First-principles data

Calculations on AlCrRh2 (Fm-3m) with r²SCAN yield a Re(ε) at 633 nm of -1.5 and an imaginary permittivity ε″ at 633 nm of 30.

Calculations on RhZnZr2 (Amm2) with r²SCAN yield a Re(ε) at 633 nm of -4.3 and an imaginary permittivity ε″ at 633 nm of 22.